First-principles data

We ran DFT (LDA) on Mo$_2$TaSe$_6$ in #8 and found that its electronic density of states near the Fermi level (within about 0.2 eV) is 0.399 states/eV per atom.

When PdCr$_2$B$_2$ in #71 is calculated with DFT-r2SCAN (remark: not the ground state; doubtful), the cell volume per atom is 10 A^3/atom.